According to LDA (VWN), GaAlSb2 (space group P-4m2) has a theoretical Eg of 0.2 eV.